Simulation summary

MVS gives Bi3Sb2Te2(1 0 0) surface (#12) (slab thickness = 7.2 Å) a N(E) within ~0.2 eV of EF of 0.550 states/eV per atom.
r2SCAN predicts that Br substituting for I in a sheet of AcFI2 (1 in 18) has an electron affinity of 3.06 eV.
HSE06 predicts that a Ga_In center in InSc2Se (#166) (1 out of 7) has a ΔE_sub of -0.04 eV.
HSE06 predicts that Zn2Pd3O8(1 0 0) surface (#12) (slab thickness = 9.4 Å) has an electron affinity of 4.78 eV.
LDA predicts that the (100) surface of Ni8SnAs2 (P-1) (4.1 Å film) has a N(E) within ~0.2 eV of EF of 0.901 states/eV per atom.
MGGAC predicts that a Te_I center in a sheet of PtLaI (1 out of 8) has a net spin magnetization integrated over the cell of 0.999 Bohr magnetons and a largest on-site spin moment of 0.071 Bohr magnetons.
PBEsol gives CuBS2 (#4) an incompressibility of 72 GPa.
PBEsol predicts that BiCuSr(11-20) surface (#160) (slab thickness = 6.9 Å) has a work function of 3.69 eV.